First-principles data

We ran r2SCAN+rVV10 on Ag3ThBr2Cl6 (C2/m) and found that its ρλ product along the least favorable axis is 72.7 ×10⁻¹⁶ Ω m².

When FrTaF6 (R-3) is calculated with r2SCAN meta-GGA, the Ta–F nearest-neighbor distance is 1.91 Å and the Fr–F nearest-neighbor distance is 3.19 Å.

We ran r2SCAN+SOC on C2O5F2 (P4_12_12) and found that its spin-splitting energy ΔE (VB) is 0.00 meV and its conduction-band spin splitting Δc is 0.00 meV.

When CaPtAgGa2 (P4/nmm) is calculated with r2SCAN meta-GGA, the hyperbolic bandwidth is 0.00 eV and the average interband ε₂ between 800 and 2500 nm is 39.

We ran HSE06 hybrid DFT on CsAmSe2 (R-3m) and found that its calculated smallest direct band-gap energy Eg,dir is 1.66 eV.

We ran r2SCAN meta-GGA on Ti2Co4Al3 (P-3m1) and found that its spectral reflectance R(λ) at 450 nm is 56 %, its spectral reflectance R(λ) at 550 nm is 54 %, its spectral reflectance R(λ) at 633 nm is 48 % and its spectral reflectance R(λ) at 650 nm is 47 %.

We ran r2SCAN+U on KCo4(PO4)3 (Pnnm) and found that its ΔEf is -2.12 eV per atom.

When FeRuO4 (I4_1md) is calculated with r2SCAN+U, the principal EFG component Vzz at the Fe site is -3.06 ×10²¹ V/m², the EFG asymmetry parameter η at the Fe site is 0.69, the principal EFG component Vzz at the Ru site is -2.97 ×10²¹ V/m², the EFG asymmetry parameter η at the Ru site is 0.14, the Ru quadrupolar coupling constant CQ (absolute value) is 33.0 MHz and the Ru NQR frequency ν_NQR (highest line) is 9.88 MHz.

When LaRhAl4 (Cmcm) is calculated with r2SCAN meta-GGA, the La 5d orbital occupancy per atom is 2.5, the occupied La 5d band center relative to the Fermi level is -2.29 eV, the La 4f orbital occupancy per atom is 0.1, the occupied La 4f band center relative to the Fermi level is -1.60 eV, the Rh 4d orbital occupancy per atom is 8.5 and the occupied Rh 4d band center relative to the Fermi level is -3.06 eV.

We ran r2SCAN meta-GGA on K3ScCr2Se6 (C2/m) and found that its formation energy relative to the convex hull is 19 meV atom⁻¹, its cohesion energy is 3.75 eV per atom and its density is 4.20 g/cm³.

We ran r2SCAN+rVV10 on C12H16ClCuN4O5 (P-1) and found that its C 2p orbital occupancy per atom is 2.8, its carbon 2p band centre (filled states only, valence band top at zero) is -4.92 eV, its O 2p orbital occupancy per atom is 4.6, its oxygen 2p band centre (filled states only, valence band top at zero) is -4.21 eV, its Cl 3p orbital occupancy per atom is 1.4 and its chlorine 3p band centre (filled states only, valence band top at zero) is -8.22 eV.

When La2In (Cmcm) is calculated with r2SCAN meta-GGA, the mean atoms-in-molecules (AIM) basin volume for La is 29.1 Å^3 and the mean atoms-in-molecules (AIM) basin volume for In is 37.1 Å^3.